Crystal; Symmetry; Case; Theory; Result
Si2CGe; Cm; -; PBEsol; DOS near E_F (about ±0.4 eV) 0.153 states/eV per atom
orthorhombic VTi3C3; #63; neutral vacancy on the carbon sublattice (v_C) (site 1 of 2), 28-atom cell, chemical potentials of the pure elements; PET-OMat-S (machine-learned potential); formation energy E_f 2.2 eV